Calculated properties

Calculations on polar orthorhombic (Pca21) HfO2 with Ba on 3.12% of the cation sites and compensating vacancies on 1.56% of the O sites (one Hf31BaO63 quasi-random supercell as a single-domain (111) film, equibiaxial strain of -3%, Voigt axes set with 1 on the long axis and 3 on the polarization vector counted from the fluorite structure) with LDA (remark: not checked against measurements) yield a piezoelectric strain coefficient d33,f of a clamped thin film, normal to the film plane of -3.51 pm/V. With rev-vdW-DF2, we obtain for *CHC(CF3)O → *CC(CF3)O + *H over Ir(111) a d(C–H) at the transition state for the bond being cleaved of 1.54 angstrom, an imaginary frequency of the transition state (magnitude, rigid slab) of 892 1/cm, a net Bader charge on the adsorbate in the activated complex of -0.74 e and an E_ZPE(TS) − E_ZPE(IS) of -0.18 eV. With r2SCAN ΔSCF on r2SCAN+rVV10 geometries, we obtain for a surface Ru atom (bonded to 6 Al and 4 Ru, and to F of the adsorbate; 0.1 Å above the adsorbate-free surface's top heavy atom) beside intact adsorbed CF3 on clean (110)-oriented RuAl surface (θ = 1.00 nm⁻²) (remark: its lab check passed, but had no case like this; at best metastable, as a reacted form is lower) a binding energy offset of the ruthenium 3d5/2 photoemission peak from the substrate's own peak of -0.06 eV, an initial-state contribution to the Ru 3d5/2 core-level shift relative to the substrate peak of 0.08 eV and a relaxation contribution to the Ru 3d5/2 chemical shift with respect to the substrate peak of -0.14 eV. With r2SCAN+rVV10, we obtain for the reaction MoO2Cl2 → MoO2Cl* + Cl* (dissociative adsorption) on clean monoclinic WO3(001) (surface supercell of 1.08 nm²) (remark: this method missed its lab check on barriers) an energy barrier measured from the adsorbed state of 0.41 eV, a transition state energy with respect to the isolated reactants of -0.81 eV, a reverse barrier of 0.11 eV and an overall barrier height, largest energy difference between any state and a later, higher one of 0.41 eV. With HSE06, we obtain for O_i in a-In-Ga-Zn-O (In:Ga:Zn = 2:1:1) (at a site where it rests at charge 0 as a peroxide ion, with O bonded to In at 2.25 Å, In at 2.38 Å, In at 2.43 Å, and O bonded to In at 2.27 Å, Ga at 2.34 Å, In at 2.47 Å) (remark: a learned potential made the glass; not checked against measurements, and a related check on crystals missed; a single hole may be bound too weakly; one site in one model; includes a lasting rearrangement of the glass) a correlation energy U of -0.48 eV. With r2SCAN-D4/SMD//B3LYP-D4, we obtain for the aqueous cleavage of the Si-N bond of Si(OH)3-NH2 (a cluster model of silicon nitride) by water (helped by F⁻) (3 further explicit waters, etchant at 1 mol/L, associative path) (remark: this method missed its lab check; the change with temperature is unreliable; a lower path may exist; ωB97M-V's Si-N barriers are far below those from measured etch rates) a log10 of the Eyring rate constant per bond (s⁻¹) at 80 °C and 1 M etchant of 4.1. Calculations on a 5-atom Mn cluster on bare monoclinic HfO2(-111) (lowest form found, unreacted with the surface) with r2SCAN+rVV10 (remark: this method missed its lab check; rests on an intact structure that is metastable against reacting with the surface; its magnetic state differs between methods) yield an Eb/n relative to isolated adatoms (positive = attractive) of 0.63 eV and an adatom detachment energy (one atom, final state an isolated adatom) of 0.89 eV. Calculations on aqueous-phase Mo–O bond scission via O-attack of NH2OH on the MoO3 model cluster MoO2(OH)-OMoO2OH (3 additional explicit H₂O, etchant at 1 mol L⁻¹, path starting with binding of the new group at the metal center) with ωB97M-V/SMD//B3LYP-D4 (remark: this method missed its lab check; the change with temperature is unreliable; rough, as its top isn't a saddle; the metal has fewer neighbors than in many solids, so may react far more easily than its film; the metal may hold too few waters; ωB97M-V's barriers on metals are below measured ones; forms with a further bridge, which can be much lower, were left out) yield a free energy of activation ΔG_act (80 °C, max. rise from reactants or any prior minimum) of 43.5 kJ/mol and a log10 of the Eyring rate constant per bond (s⁻¹) at 80 °C and 1 M etchant of 6.4. Calculations on Ge–Cl bond cleavage in Ge(OH)3-Cl by HF in aqueous solution (1 M etchant, 3 more waters treated explicitly, associative channel) with r2SCAN-D4/SMD//B3LYP-D4 (remark: this method missed its lab check) yield a free energy of activation ΔG_act (25 °C, max. rise from reactants or any prior minimum) of 25.6 kJ/mol and a log10 of the Eyring rate constant per bond (s⁻¹) at 25 °C and 1 M etchant of 8.3. Calculations on C6H6 adsorbed on OH-terminated amorphous Al2O3 (7.2 OH nm⁻²) (supercell area of 1.11 nm²) with rev-vdW-DF2//r2SCAN+rVV10 (remark: not checked against measurements; includes a surface proton's move; one patch of a glass that a learned potential made; the slab has a lower form) yield a ΔE_ads for the molecularly adsorbed state (negative = stable) of -0.58 eV. Calculations on an O vacancy near the interface of amorphous HfO2 on amorphous In3GaZn2O8 (1.2 Å into the amorphous HfO2 from interface 2, total charge +2, reaction: H in the O vacancy + H on a nearby anion → the vacancy + H2) with r2SCAN + harmonic transition-state theory (remark: one path at one site in one model; an end point may not be fully relaxed; may include a change elsewhere in the stack; the reactants have a lower arrangement; only H's modes are counted; no tunnelling; not checked against measurements) yield a kf,H/kf,D at 125 °C of 2.6 and a kf,H/kf,D at 400 °C of 1.9. With r2SCAN+rVV10, we obtain for a pseudomorphic Pt film on Zr(0001) (remark: this method missed its lab check on wetting; the slab's magnetism may be an artefact) an energy per atom to add ML 1, referenced to strain-free bulk metal (negative if wetting) of -1.12 eV, a formation energy per atom of monolayer 2 relative to the unstrained bulk metal of 1.06 eV, a formation energy per atom of monolayer 3 relative to the unstrained bulk metal of 0.47 eV, a change in surface energy on adding the first monolayer, relative to the bulk metal of -1.97 J m-2, a binding energy per atom of the first monolayer relative to free atoms (positive = bound) of 7.22 eV and an energy per atom to bury the first monolayer beneath the top substrate layer of -0.07 eV. With r²SCAN, we obtain for an O atom (bonded to 1 In and 2 Ga; 2.95 Å from the defect) at interstitial H (charge -1; as H on metal; nearest metals Ga at 1.6 Å, Zn at 1.7 Å, Ga at 3.1 Å, Ga at 3.1 Å and Ga at 3.1 Å) in low-density a-InGaZnO4 model with ρ = 5.53 g·cm⁻³ (remark: not checked against measurements; a learned potential made the glass; usually not the lowest form at this charge; without the cell's charged background, about 0.2 eV higher per unit of positive charge; with the core hole its sign may differ) an initial-state O 1s core-level binding energy shift relative to the O average in the defect-free film of -0.39 eV and an O 1s binding energy shift in the initial-state approximation, relative to the same atom without the defect of -0.17 eV. Calculations on the ionizing collision of an electron with a free CoBr3 molecule producing CoBr2 + Br⁺ + 2e with r2SCAN-D4//ωB97X-D3(BJ) (remark: not checked against measurements) yield a thermochemical threshold Eth(0 K) of 13.91 eV. With ωB97M-V//ωB97X-D3(BJ), we obtain for the gas-phase dissociation Ta(SiMe3)F4⁺ (rearranged) → TaF4 + SiMe3⁺ (remark: not checked against measurements) a 0 K dissociation energy of 1.12 eV. With r2SCAN+rVV10, we obtain for the reaction GeH4(g) + H* → GeH3* + H2(g) (exchange with a surface group; the two bonds swap partners) at a surface Si atom on H/Si(001)-(2×1) with ε∥ = −3.0% (surface supercell of 2.22 nm²) a Ge-Si bond length of the newly formed bond in the product of 2.38 angstrom. With HSE06 on r2SCAN geometries, we obtain for a Ga atom (bonded to 4 O and 1 H; to 4 O without the defect; 1.78 Å from the defect) at an O vacancy holding one H (charge -1; as H on metal; the missing O was bonded to 2 Ga and 1 Zn; nearest metals In at 1.8 Å, Zn at 2.1 Å, Ga at 2.7 Å, In at 3.0 Å and Ga at 3.1 Å) in amorphous InGaZnO_x (In/Ga/Zn molar ratio 1/1/2) (remark: such values missed their lab check; a learned potential made the glass; it may ionize in a larger cell; metals trap two of the electrons, and in HSE06 such forms are almost never as stable as charge +1) a ⁷¹Ga QCC (C_Q) of 23.1 MHz. With r2SCAN+rVV10//rev-vdW-DF2, we obtain for Ta(HN(CH3)2)(N(CH3)2)2(NH2) adsorbed on N-terminated ε-TaN(10-11) (remark: the same calculation in rev-vdW-DF2 missed its lab check) a formation energy relative to Ta(s), CH4(g), NH3(g) and H2(g) of 0.96 eV. Calculations on Cu-site Ru at the symmetric tilt grain boundary with (101) boundary plane and [010] tilt axis in θ-CuAl2 (substitutional solute on the Cu sublattice at the boundary plane, 0.92 nm²/solute) with r²SCAN (remark: not checked against measurements; a lower structure of the clean boundary exists) yield an energy change on moving the solute from a substitutional site in bulk CuAl2 to the segregation site of -0.20 eV. With RPBE//r2SCAN+rVV10, we obtain for the reaction C2H5O* + H2O → EtOH + OH* at a full inhibitor layer of ethanol (bound by EtOH → C2H5O* + ½ H2; 6.7 per nm²) on bare W(110) (1.48 nm² cell) (remark: r2SCAN+rVV10 missed its lab check on layers' densities and losses; includes a rearrangement of the surface) a reaction barrier from the adsorbed state of 0.00 eV. Calculations on Cl2/Cl/Si0.5Ge0.5(100)-(2×1) with 1 ML Cl, i.e. one Cl per surface dimer atom (coverage 0.82 × 10¹⁴ cm⁻², molecular state) with HSE06-D3//r2SCAN+rVV10 (remark: not checked against measurements; one random arrangement of the alloy; at best metastable, as a reacted form is lower in r2SCAN+rVV10) yield an adsorption energy E_ads (negative = exothermic) of -0.22 eV. With r²SCAN, we obtain for interstitial O2 in amorphous Ga-Zn-O (Ga:Zn = 2:1) (charge -2, as a peroxide ion, with O bonded to Zn at 1.96 Å, Zn at 2.08 Å, and O bonded to Zn at 2.03 Å, Zn at 2.06 Å, Zn at 2.20 Å) (remark: a learned potential made the glass) a length of the O-O bond of 1.486 angstrom, a wavenumber of the highest harmonic normal mode of the defect in a frozen host of 856 1/cm and an average partial charge of that oxygen from Bader analysis of -0.71 e. Calculations on the bcc Mo(110) / P-3m1 Pt2Al3(11-20) junction (stacking from bottom to top, 11:2 coincidence cell, strain ≤ 0.6%, close-packed rows rotated by 9° from one crystal to the next) with LAK + Landauer transport (remark: the same calculation in r2SCAN missed its lab check on sharp joins of pure metals; an idealized interface) yield a resistance-area product of 2.41 fΩ m², a mean probability of electron backscattering into the lower Mo for incidence from that side of 77.2 %, a mean backscattering probability for electrons from the upper Pt2Al3 of 46.1 % and a ballistic Landauer conductance per unit area of 0.2556 ×10¹⁵ S/m². With PBEsol, we obtain for V_As in ZB InAs (charge state +3) (remark: a lower structure may have been missed; this charge state may not be the stable one) a vacancy–In distance (4 nearest In atoms) of 3.23 angstrom.